We ran RPBE on a single Co adatom on two layers of pseudomorphic W on Mo(110) (remark: not checked against measurements; functionals disagree on its spin; the added element's arrangement is assumed) and found that its hopping barrier along the easiest diffusion direction is 0.560 eV.
We ran RPBE on an adsorbed Pt monomer on Ta(110) stretched biaxially by 1.5% (remark: not checked against measurements) and found that its hopping barrier along the easiest diffusion direction is 0.622 eV.
We ran RPBE on an isolated Re adatom on Ir(100) (remark: the same calculation in r2SCAN+rVV10 missed its lab check on barriers) and found that its hopping barrier along the easiest diffusion direction is 1.491 eV and its surface exchange barrier is 0.656 eV.
We ran DFT-PBEsol on a single Co adatom on Cu(111) with Au in a quarter of its top layer (remark: not checked against measurements; the added element's arrangement is assumed) and found that its hopping barrier along the easiest diffusion direction is 0.318 eV.
When an isolated Zn adatom on Al(100) is calculated with RPBE (remark: the same calculation in r2SCAN+rVV10 missed its lab check on barriers), the hopping barrier along the easiest diffusion direction is 0.537 eV and the surface exchange barrier is 0.351 eV.
When an isolated Rh adatom on single-layer WS2 is calculated with DFT-PBEsol (remark: the same calculation in r2SCAN+rVV10 missed its lab check on barriers), the hopping barrier along the easiest diffusion direction is 0.924 eV.
When an isolated Au adatom on single-layer MoTe2 is calculated with HSE06//r2SCAN+rVV10 (remark: the same calculation in r2SCAN+rVV10 missed its lab check on barriers), the hopping barrier along the easiest diffusion direction is 0.140 eV.